Calculated properties

With a mean-field microkinetic model on optB88-vdW//rev-vdW-DF2 (worse than guessing on published processes), we obtain for thermal ALD of RuAl on Al-terminated RuAl(100) from Ru(Me-amd)2(CO)2, then AlH(CH3)2 (doses: 10 Pa for 2 s then 100 Pa for 10 s, with 5 s purges, Me-amd: N,N'-dimethylacetamidinate) (remark: this model missed its lab check; depends on steps whose barriers are unknown; growth from the precursor alone may be false; the precursor already loosens a ligand as it lands; the model has no sink for the precursor's carbon, so any that stays limits growth; some by-products' volatility is assumed; the cycles deposit an excess of the co-reactant's metal, with solid Al2O3 favoured; the co-reactant alone keeps depositing its own metal) a net number of Al atoms deposited per unit area per cycle at 300 °C of 5.3 atoms/nm² and a net number of Ru atoms deposited per unit area per cycle at 300 °C of 0.00 atoms/nm². Calculations on thermal TiAl ALD with the precursor TiCl4 followed by the co-reactant Al(C2H5)3 on aluminum-terminated γ-phase TiAl(110) (doses: 10 Pa for 2 s then 100 Pa for 10 s, with 5 s purges) with a mean-field microkinetic model on RPBE//rev-vdW-DF2 (worse than guessing on published processes) (remark: this model missed its lab check; saturation is unsure, as dense layers rebuild the surface; no growth of TiAl; that may be false, as this functional puts deposition too far uphill) yield a net number of Al atoms deposited per unit area per cycle at 100 °C of -0.027 atoms/nm² and a net number of Ti atoms deposited per unit area per cycle at 100 °C of -0.027 atoms/nm². Calculations on thermal ALD of RhAl on Al/Rh-terminated RhAl(110) from RhCp(CO)2, then AlCl3, then H2 (doses: 10 Pa for 2 s then 100 Pa for 10 s then 100 Pa for 10 s, with 5 s purges) with a mean-field microkinetic model on RPBE//rev-vdW-DF2 (worse than guessing on published processes) (remark: this model missed its lab check; the model has no sink for the precursor's carbon, so any that stays limits growth; no growth of RhAl, with solid C favoured; that may be false, as this functional puts deposition too far uphill) yield a net number of Al atoms deposited per unit area per cycle at 100 °C of 0.00 atoms/nm², a net number of Rh atoms deposited per unit area per cycle at 100 °C of 0.00 atoms/nm², a net number of Al atoms deposited per unit area per cycle at 200 °C of 0.025 atoms/nm² and a net number of Rh atoms deposited per unit area per cycle at 200 °C of 0.025 atoms/nm².